First-principles data

At the harmonic transition-state theory on rev-vdW-DF2 level, AlClI2* dissociation to AlClI* + I* on the CoAl(110) surface exposing both Al and Co (remark: this method missed its lab check on barriers) shows a log10 of the reaction probability per collision from the gas (300 °C) of 0.0.
According to RPBE ΔSCF on r2SCAN+rVV10 geometries, a Cl atom (bonded to Si of the surface; one of 2 alike) of reacted SnCl4 (split into Cl2Sn (on Ni and Si) and 2 × Cl (on Si)) on bare, unpassivated NiSi(010) (space group No. 62, Pnma setting, b shortest) (areal coverage of 0.89 per square nanometer) (remark: its lab check passed, but had no case like this; the thin slab distorts; the surface is metastable, as it has a lower form; other products may be lower) has a core-level Cl 2p3/2 binding energy (from the Fermi level, calibrated to one measured line) of 198.74 eV.
According to DD-r2SCAN, a gallium atom occupying a silicon lattice site in α-quartz SiO2 (P3_221) (total magnetization (μB): 2 for q = +1, 1 for q = 0, metastable minimum for q = 0) has a mass-weighted displacement ΔQ between the charge states (+1/0) of 2.45 amu^½ Å and a largest displacement of an atom between the charge states (+1/0) of 0.20 Å.
At the HSE06+D3(BJ)//r2SCAN+rVV10 level, an isolated W adatom on clean m-HfO2(-111) (adsorption only, no surface reaction) (remark: the same calculation in r2SCAN+rVV10 missed its lab check; rests on an intact structure that is metastable against reacting with the surface) shows a binding energy against the free atom (positive if bound) of 2.20 eV.
According to transition-state theory on HSE06-D3(BJ)//r2SCAN+rVV10, the reaction N-H* + Hf(NMe2)4 → N-Hf(NMe2)3* + HNMe2 (Hf(NMe2)4 = tetrakis(dimethylamido)hafnium) at a full inhibitor layer of dichlorodimethylsilane (bound by SiMe2Cl2 + H* → SiC2H6Cl* + HCl; 2.6 per nm²) on amorphous Si3N4 with 4.3×10¹⁴ cm⁻² NH2 and 4.3×10¹⁴ cm⁻² NH (supercell area 1.16 nm², p_gas = 10 Pa) (remark: not checked against measurements; its edge-sharing tetrahedra may be unusually reactive; one patch of a glass that a learned potential made; the slab has a lower form; with estimated vibrations) has a Arrhenius activation energy of the reaction from the adsorbed state (250 °C) of 1.85 eV, a log10 of the rate constant of the reaction from the adsorbed state in s⁻¹ (250 °C) of -9.3, a log10 of the reverse rate constant in s⁻¹ (250 °C) of 12.4 and a log10 of the reaction probability per collision (250 °C) of -21.5.
At the r2SCAN-D4 on a saddle from the learned potential OrbMol-v2 level, the gas-phase protolysis CoCp2 + HCl → CoCpCl + CpH (remark: not checked against measurements; DFT didn't confirm this saddle) shows a transition-state electronic energy relative to the separated reactants (quartet path) of 61.0 kJ/mol.
According to r²SCAN, an O atom (bonded to 1 In, 1 Ga and 1 Zn at 1.89 to 2.14 Å) in amorphous InGaZnO4 of low density (5.53 g/cm³) (defect-free, quenched sample 7) (remark: such values missed their lab check; a learned potential made the glass) has a quadrupole coupling C_Q of ¹⁷O of 4.48 MHz and a field-gradient asymmetry η of 0.38.
According to harmonic transition-state theory on RPBE//rev-vdW-DF2, CH3CCH(ads) → CH2CCH(ads) + H(ads) on Al-terminated RuAl(100) (remark: the program warned about an electronic state) has a log10 of the forward rate constant in s⁻¹ (200 °C) of -4.7, a log10 of the forward rate constant in s⁻¹ (300 °C) of -1.6 and a log10 of the forward rate constant in s⁻¹ (400 °C) of 0.5.
According to rev-vdW-DF2, As in place of one Si atom in the top plane of the Si-terminated NiSi2(111) surface (remark: this method missed its lab check on pure metals) has a substitution energy (As taken from gaseous AsH3 minus 3/2 H2, Si returned to solid Si) of -1.07 eV and a segregation energy (from the like site 4.6 Å deep, negative if this site is favored) of -1.06 eV.
According to RPBE, the coincidence interface of Al3Sc(111) with Ta-terminated WC-type TaN(0001) (coincidence-site match of 1:4 surface cells, θ = 0°, TaN strain -1.6%, -1.6%) (remark: the same calculation in r2SCAN missed its lab check; an idealized interface) has a work of adhesion of 3.76 J/m².
According to r2SCAN+rVV10, bis(cyclopentadienyl)dimethylhafnium adsorbed on clean (0001) surface of ruthenium (1.01 nm² supercell) has a shortest distance from the molecule's C to the surface's Ru of 2.18 Å, an elongation of the molecule's most stretched C-C bond on adsorption of 5 % and a net Bader charge of the adsorbed molecule of -0.21 e.
At the r2SCAN + T-matrix and Boltzmann transport level, Pt on Si's site in diamond cubic Si (Fd-3m) (charge +1, 1 unpaired electron, no free-carrier scattering, 1e20 defects/cm³) (remark: this method missed its lab check on dopants that give free carriers; leaves out scattering by the defect's spin or reorientation; rough, as its electronic state depends on the k-points) shows a lattice thermal conductivity at 300 K (free paths limited by boundaries to 20 nm) of 11.9 W/(m K), a lattice thermal conductivity at 300 K (free paths limited by boundaries to 100 nm) of 20.2 W/(m K) and a lattice thermal conductivity at 300 K (free paths limited by boundaries to 1000 nm) of 26.5 W/(m K).
At the ωB97X-D3(BJ) level, gaseous SnMe3(NHMe)⁻ (doublet, anion of: trimethyl(methylamido)tin) (remark: the ion is at best metastable) shows a zero-point energy of 4.296 eV.
At the HSE06 level, a titanium atom occupying a zirconium lattice site in ferroelectric orthorhombic ZrO2 shows a distance from the Ti atom to its nearest neighbour, O (charge +2) of 1.86 Å, a displacement of the Ti atom from the lattice site (charge +2) of 0.38 Å, a distance from the Ti atom to its nearest neighbour, O (charge 0) of 1.82 Å, a displacement of the Ti atom from the lattice site (charge 0) of 0.15 Å, a distance from the Ti atom to its nearest neighbour, O (charge -1) of 2.02 Å and a displacement of the Ti atom from the lattice site (charge -1) of 0.09 Å.
At the scalar-relativistic r2SCAN level, a two-atom system of uncharged K and Te in free space (lowest-energy electronic state found) shows a highest occupied orbital energy (0.6 Å apart) of -3.71 eV, a highest occupied orbital energy (0.7 Å apart) of -3.23 eV, a highest occupied orbital energy (0.8 Å apart) of -3.51 eV, a highest occupied orbital energy (0.9 Å apart) of -4.53 eV, a highest occupied orbital energy (1 Å apart) of -3.93 eV and a highest occupied orbital energy (1.1 Å apart) of -2.85 eV.
At the harmonic transition-state theory on RPBE//rev-vdW-DF2 level, the surface reaction SiHN(C(CH3)(NCH(CH3)2))(CH(CH3)2)(ads) → SiN(C(CH3)(NCH(CH3)2))(CH(CH3)2)(ads) + H(ads) on Cu(111) shows a log10 of the forward rate constant in s⁻¹ (200 °C) of 10.5, a log10 of the forward rate constant in s⁻¹ (300 °C) of 11.0, a log10 of the forward rate constant in s⁻¹ (400 °C) of 11.4 and a log10 of the backward rate constant in s⁻¹ (300 °C, per site at unit coverages) of 9.3.
At the rev-vdW-DF2 level, an ordered monolayer of the thiol C6H5F9S (R-SH → RS* + ½ H2, R = 1H,1H,2H,2H-perfluorohexyl) on pristine (110) facet of W (surface density 2.83 molecules per nm², 1 in each cell) shows a number of gauche bonds in the tails of 0 per cell, a mean number of bonds to the surface of 3 per molecule and a mean bond length from the molecule's S to the surface's W of 2.44 Å.
According to HSE06, a Si dangling bond (backed by three Si, a model of the Pb1 centre) with added NH2 near the interface of Si4O5N2 on (001)-oriented Si (1.1 Å on the silicon side of interface no. 2) (remark: one site in one model; shallow levels aren't counted; a lower structure may be missing) has a stable charge across the gap of Si of 0.00 e.
According to scalar-relativistic LDA, a free pair of neutral barium atoms (collision treated classically, repulsive wall only, lowest state found, as a function of relative translational energy) (remark: not checked against measurements) has a momentum-transfer cross section (at 100 eV) of 6.87 Å², a momentum-transfer cross section (at 300 eV) of 4.12 Å², a momentum-transfer cross section (at 1000 eV) of 2.18 Å² and a momentum-transfer cross section (at 3000 eV) of 1.15 Å².
At the r2SCAN-D4//ωB97X-D3(BJ) level, the unimolecular gas-phase decomposition of Fe(CO)5 to Fe(CO)4 + CO (remark: not checked against measurements; the double hybrid and the other functionals disagree; a ground state's spin is unsure) shows a bond dissociation energy at 0 K of 1.86 eV.
According to r²SCAN, an unsaturated Si bond with three Si back-bonds near the SiO2/Si0.75Ge0.25(001) interface, Si0.75Ge0.25 being strained to Si (0.8 Å into the Si0.75Ge0.25 from interface 2, total charge -1, reaction: Si-H + H in a bond of the channel → bare Si + H2) (remark: one path at one site in one model; the bonds that change differ from those named; the products have a lower arrangement; the same calculation in HSE06 missed its lab check) has an energy of the final state relative to the neutral dangling bond alone, H2 in the gas and an electron at the conduction edge of Si0.75Ge0.25 of 0.53 eV.
According to r2SCAN with half a core hole, an O atom (neighbours In at 2.07 Å (which has 4 O), In at 2.11 Å (5 O), In at 2.16 Å (6 O); 2.58 Å from the defect) at an O vacancy (charge 0; the missing O was bonded to 3 In; nearest metals In at 1.7 Å, In at 2.1 Å, In at 2.3 Å, In at 3.3 Å and In at 4.0 Å) in amorphous In2O3 (a-In2O3) (spectral broadening 1 eV, measured ZnO peak used as the energy calibration standard) (remark: not checked against measurements; a learned potential made the glass; the structure isn't a minimum in HSE06; it may ionize in a larger cell) has a peak cross-section of the O K-edge absorption (1st of 3 peaks) of 0.98 Mb, a peak cross-section of the O K-edge absorption (2nd of 3 peaks) of 0.91 Mb and a peak cross-section of the O K-edge absorption (3rd of 3 peaks) of 0.80 Mb.
At the RPBE on r2SCAN+rVV10 geometries level, W adatom on freestanding pristine 1H-MoS2 monolayer, biaxially stretched by 2% (remark: not checked against measurements) shows a barrier to pass through the sheet from where it lands of 1.93 eV.
At the r²SCAN level, interstitial H at the Σ3 (112)[1-10] symmetric tilt grain boundary in fluorite CoSi2 (solute concentration per unit boundary area: 2.89 nm⁻²) (remark: the solute changed the boundary's structure) shows a shortest H-Co distance of 1.53 Å, a shortest H-Si distance of 1.73 Å, a Bader charge of the H solute of -0.43 e and an expansion normal to the boundary, relative to the clean one of 0.06 Å.
According to r2SCAN+rVV10, the reaction HF(g) → HF(surface, split or whole) on pristine rutile TiO2(110) after adsorption of 7.8 HF/nm² (1.15 nm² surface cell) (remark: not checked against measurements; a rebuilt layer, which a real surface needn't reach; sensitive to the slab's thickness) has a mean reaction energy (from zero up to this coverage) of -1.28 eV and a mean reaction energy (from 5.2 per nm² up to this coverage) of -0.76 eV.
According to PBEsol on r2SCAN+rVV10 geometries, a free-standing (001) film of 2 cation layers cut from α-PbO2-type (Pbcn) GeO2 (indexed on a 4.3 × 5.3 × 4.8 Å cell, bare) (remark: not checked against measurements; the film left that phase as it relaxed, and what it became depends on the search) has an excess energy per surface area (mean of both faces, relative to the crystal) of 0.884 J/m², an energy relative to the bulk rutile (P42/mnm) phase of 730.2 meV per cation and a magnitude of the difference between its faces' vacuum levels of 0.00 eV.
According to PBE0-D3(BJ)//ωB97X-D3(BJ), the dipolar dissociation (DD) channel e⁻ + IrBr4 → Br⁻ + [IrBr3]⁺ + e⁻ (gas phase) (remark: not checked against measurements; a ground state's spin is unsure) has a thermochemical threshold energy at 0 K of 7.67 eV.
According to scalar-relativistic CCSD(T), an isolated pair of neutral P and Ga atoms (lowest electronic state found, relative to the separate atoms) (remark: not checked against measurements) has an interaction energy (1.1 Å apart) of 43.04 eV, an interaction energy (1.2 Å apart) of 27.99 eV, an interaction energy (1.3 Å apart) of 17.83 eV, an interaction energy (1.4 Å apart) of 10.88 eV, an interaction energy (1.5 Å apart) of 6.168 eV and an interaction energy (1.6 Å apart) of 3.052 eV.
According to transition-state theory on r2SCAN-D4//PBE0-D3(BJ) with Lindemann falloff, the gas-phase reaction SiH3CH3 → SiHCH3 + H2 (remark: the same calculation in ωB97M-V missed its lab check on main-group rates; the saddle lies below the separated products) has a log10 of the rate constant in s⁻¹ (300 °C, in 100 Pa of N2) of -7.9.
At the r²SCAN level, an In atom (bonded to 5 O and 1 H; to 6 O without the defect; 2.05 Å from the defect) at an O vacancy holding one H (charge +1; as H on metal; the missing O was bonded to 2 In, 1 Ga and 1 Zn; nearest metals In at 1.8 Å, Zn at 2.2 Å, Ga at 2.2 Å, In at 2.5 Å and Zn at 3.4 Å) in amorphous In-Ga-Zn-O (In:Ga:Zn = 1:3:6) (remark: such values missed their lab check, which had only other elements; a learned potential made the glass; includes a lasting rearrangement of the glass) shows a quadrupole coupling C_Q of ¹¹⁵In of -198 MHz and a field-gradient asymmetry η of 0.53.
At the B3LYP-D4/C-PCM level, TS2 (In–O bond cleavage, In2O3 model cluster InF2(H2O)-OIn(OH)2(H2O), aqueous HF + H3O⁺ etchant) (3 further explicit waters, etchant at 1 mol/L, its parts already together, a path on which the metal first binds the new group; at this point: In-O breaks) shows a In-O distance (bond to the leaving group) of 3.057 Å and a magnitude of the imaginary frequency of 94 cm-1.
At the rev-vdW-DF2//r2SCAN+rVV10 level, the reaction [C2H5O]* + Mo(cht)(CO)3 → [C2H5O]Mo(cht)(CO)2* + CO (Mo(cht)(CO)3 = tricarbonyl(cycloheptatriene)molybdenum) at a full inhibitor layer of ethanol (bound by EtOH + OH* → C2H5O* + H2O; 5.4 per nm²), less one molecule per cell, on a-Al2O3 with a surface OH coverage of 7.2 per nm² (1.11 nm² supercell) (remark: not checked against measurements; one patch of a glass that a learned potential made; the slab has a lower form) shows a reaction energy (from the separated reactants to the adsorbed products) of 0.50 eV and a reaction energy (from the separated reactants to the separated products) of 0.51 eV.